- gas-phase dissociative ionization e⁻ + Pt(MeCp)HMe2 → Pt(MeCp)HMe + CH3⁺ + 2 e⁻: PBE0-D3(BJ)//ωB97X-D3(BJ) (remark: not checked against measurements) minimum energy thermochemically required for the reaction at 0 K 12.28 eV
- SiHI2 on Si-terminated C54 TiSi2(111) with 8.8 preadsorbed Br atoms per nm², 1.36 nm² surface supercell: RPBE//rev-vdW-DF2 (remark: the same calculation in rev-vdW-DF2 missed its lab check on clean surfaces; the surface itself rearranges; the layer rearranges into a lower form than its reference; an adsorbed state may be short-lived; the layer has a lower arrangement that the search missed; the search may have missed a lower arrangement of the layer; may include a further rebuilding of the surface; the layer is metastable) formation energy referenced to gas-phase HI, SiH4 and H2 0.62 eV, adsorption energy relative to that on the clean surface (positive = destabilized) 2.09 eV